DFT results

COTi4 [I41md] was studied in DFT (r2SCAN), where its bulk elastic modulus equals 196 GPa.
Within DFT (r2SCAN), Bi2Ni3 [Ibam] is found to have a resistivity × MFP, worst axis of 37.0 ×10⁻¹⁶ Ω m².
Cu2GdO2Se2Y [P4mm] was studied in DFT (r2SCAN), where its magnetic moment per atom equals 0.0 μB/atom.
CrPd8 [I4/mmm] was studied in DFT (r2SCAN), where its magnetic moment per atom equals 0.0 μB/atom.
Within DFT (r2SCAN), GaInOY4 [Cmcm] is found to have an average QTAIM atomic volume of Y of 18.0 Å3, an average QTAIM atomic volume of In of 44.3 Å3, an average QTAIM atomic volume of Ga of 40.1 Å3 and an average QTAIM atomic volume of O of 13.3 Å3.
Within r²SCAN+rVV10 shifted to the HSE06 gap, K3Sb2Sc [Ibam] is found to have a refractive index along the a axis at 589 nm of 2.90, a refractive index at 589 nm for light polarized along b of 3.02 and an index of refraction for c-polarized light (589 nm) of 3.89.
Pd2Pt [I4/mmm] was studied in DFT (r2SCAN), where its Curie temperature (Tc) equals 271 K, its molecular-field ordering temperature equals 332 K, its Curie–Weiss temperature equals 332 K and its magnon bandwidth equals 695 meV.
C2H6Cd [P21/c] was studied in r²SCAN+rVV10, where its electron effective mass me* at 3° from c equals 1.1 mₑ, its electron effective mass along the b axis equals 1.6 mₑ and its me* (3° from a*) equals 6.2 mₑ.
Ag4Ga3In [Imm2] was studied in DFT (r2SCAN), where its average QTAIM atomic volume of Ag equals 19.4 Å3, its average QTAIM atomic volume of In equals 20.2 Å3 and its average QTAIM atomic volume of Ga equals 17.2 Å3.
Within DFT (r2SCAN), Cu5InSc12 [Immm] is found to have a C11 of 118 GPa, a C12 of 50.4 GPa, a C13 of 46.0 GPa, a C22 of 116 GPa, a C23 of 63.5 GPa and a C33 of 119 GPa.
Within r²SCAN+rVV10 shifted to the HSE06 gap, C15H19NO2S [P-1] is found to have a calculated excess of the optical onset over the energy gap of 0.06 eV, an absorption threshold for vertical transitions at α = 10 μm⁻¹ of 4.03 eV, a direct absorption coefficient at 589 nm of 0.00 per μm and a photovoltaic efficiency limit of a 0.5 μm film from direct optical transitions of 5.6 %.
Within hybrid DFT (HSE06), AgCe2O2Se2 [P-4m2] is found to have a calculated Eg (one spin channel) of 2.31 eV.
Within DFT (r2SCAN), AgNa2NpO6 [C2/m] (remark: Its Ag is formally divalent, but has no moment here. Opposed spins weren't tried, and may lie lower and have a far wider gap, so this state and its values may be false) is found to have an energy spacing of the two uppermost valence bands of 0.11 eV.
Cl6KRhTl2 [P21/c] was studied in r²SCAN+rVV10, where its centroid of the occupied Rh 4d PDOS (E_VBM = 0) equals -2.28 eV, its Cl 3p PDOS per atom integrated over occupied states equals 5.4 and its centroid of the occupied Cl 3p PDOS (E_VBM = 0) equals -2.67 eV.
Mg2SrZn3 [Cmcm] was studied in DFT (r2SCAN), where its atomic volume equals 22 Å3/atom.
Within DFT (r2SCAN), NiPdV6 [Pm-3] is found to have a magnetic moment per atom of 0.0 μB/atom.